We ran hybrid DFT (HSE06) on the neutral point defect V(In) (next to 4 P) in orthorhombic In4NP3 [No. 38] (pure-element reservoirs, 32-atom supercell) (remark: doubtful: it includes the strain energy of another functional's geometry) and found that its formation energy is 2.07 eV.

When the neutral point defect V(I) (next to 3 Sr) in a sheet of CaI6Sr2 (pure-element reservoirs, 45-atom supercell) is calculated with r²SCAN+D3(BJ)-ATM (remark: doubtful: it includes the strain energy of another functional's geometry), the formation energy is 4.03 eV.

When a neutral B vacancy (next to 2 N) in B4N3P [Amm2] (64-atom cell, from the pure elements) is calculated with r²SCAN+rVV10, the formation energy is -0.50 eV.

When the neutral point defect H(i) in rhombohedral Al7As6Sb [No. 160] (pure-element reservoirs, 42-atom supercell) is calculated with r²SCAN+D3(BJ) (remark: doubtful: it includes the strain energy of another functional's geometry), the formation energy is 1.56 eV.

When the neutral point defect V(O) (site 2 of 4) in monoclinic BaBiLaNiO6 [No. 8] (pure-element reservoirs, 30-atom supercell) is calculated with DFT (r2SCAN), the formation energy is 1.41 eV.

We ran DFT-PBEsol on a neutral Hf-on-Rh antisite in Hf3Rh2In3 [P31m] (48-atom cell, from the pure elements) and found that its formation energy is 3.43 eV.

We ran WC on the neutral point defect Ga(Ir) in orthorhombic Al2CuGaIr2Ti3 [No. 38] (pure-element reservoirs, 27-atom supercell) (remark: doubtful: it includes the strain energy of another functional's geometry) and found that its formation energy is 1.41 eV.

We ran DFT (r2SCAN) on a neutral Cu-on-Si antisite (5-fold site) in Sr2Pd4CuSi3 [P-4m2] (30-atom cell, from the pure elements) and found that its formation energy is 1.15 eV.

We ran hybrid DFT (HSE06) on a neutral Ti vacancy (site 4 of 4) in Ti9ZnIn2 [P4/mmm] (24-atom cell, from the pure elements) (remark: doubtful: it includes the strain energy of another functional's geometry) and found that its formation energy is 2.09 eV.

We ran DFT-PBEsol on the neutral point defect V(P) in hexagonal As2Ba3P [No. 189] (pure-element reservoirs, 36-atom supercell) and found that its formation energy is 1.88 eV.

We ran rMS-RPBEl on the neutral point defect Vac(B) (7-fold site) in monoclinic B3V [No. 12] (24-atom host supercell, V-rich regime) (remark: doubtful: it includes the strain energy of another functional's geometry) and found that its formation energy is 2.01 eV.

When a neutral Cd vacancy (next to 4 S) in Cd3S2Te [P3m1] (24-atom cell, from the pure elements) is calculated with mBEEF (remark: doubtful: it includes the strain energy of another functional's geometry), the formation energy is 3.44 eV.

We ran DFT (r2SCAN) on a neutral Hf-on-Zn antisite (site 1 of 4) in HfTi3Zn8 [P3m1] (36-atom cell, from the pure elements) (remark: doubtful) and found that its formation energy is 1.47 eV.

When the neutral point defect V(Ti) (next to 2 In and 10 Ti) in hexagonal InTi5 [No. 189] (36-atom host supercell, In-rich regime) is calculated with hybrid DFT (HSE06) (remark: doubtful: it includes the strain energy of another functional's geometry), the formation energy is 1.96 eV.

When the neutral point defect V(Ta) in tetragonal Ir2MoTa [No. 123] (pure-element reservoirs, 32-atom supercell) is calculated with DFT (LDA) (remark: doubtful: it includes the strain energy of another functional's geometry), the formation energy is 4.85 eV.

When a neutral Be vacancy in MgBeCd2Te4 [Cm] (48-atom cell, from the pure elements) is calculated with r²SCAN+D3(BJ)-ATM+SOC (remark: doubtful: it includes the strain energy of another functional's geometry), the formation energy is 1.89 eV.

When the neutral point defect V(Nb) in tetragonal La2Nb2O5S2 [No. 139] (pure-element reservoirs, 33-atom supercell) is calculated with DFT-PBEsol, the formation energy is 1.48 eV.

When the neutral point defect In(Ni) (next to 2 Au, 3 In and 3 Sn) in trigonal AuInNiSn [No. 156] (pure-element reservoirs, 36-atom supercell) is calculated with DFT-PBEsol, the formation energy is 1.31 eV.

When the neutral point defect V(Ge) in tetragonal As3GeHf2 [No. 115] (pure-element reservoirs, 24-atom supercell) is calculated with optB86b-vdW (remark: doubtful: it includes the strain energy of another functional's geometry), the formation energy is 0.29 eV.

We ran r²SCAN+D3(BJ) on a neutral Mo vacancy (site 2 of 2) in VMo2TaS8 [Pmm2] (24-atom cell, from the pure elements) (remark: doubtful: the cell, or its vacuum, may be too small for this result) and found that its formation energy is 5.07 eV.

We ran hybrid DFT (HSE06) on the neutral point defect V(In) in rhombohedral InNTi2 [No. 160] (pure-element reservoirs, 28-atom supercell) (remark: doubtful: it includes the strain energy of another functional's geometry) and found that its formation energy is 1.83 eV.

We ran DFT (LDA) on a neutral In vacancy (site 2 of 2) in InGaAlSb3 [P3m1] (36-atom cell, from the pure elements) (remark: doubtful: it includes the strain energy of another functional's geometry) and found that its formation energy is 2.25 eV.

We ran hybrid DFT (HSE06) on the neutral point defect V(W) in a sheet of MoSeTe3W (pure-element reservoirs, 36-atom supercell) (remark: doubtful: it includes the strain energy of another functional's geometry) and found that its formation energy is 4.30 eV.

We ran DFT (r2SCAN) on the neutral point defect V(Sc) (next to 1 C and 2 N) in monoclinic CNSc4 [No. 10] (pure-element reservoirs, 24-atom supercell) and found that its formation energy is 3.08 eV.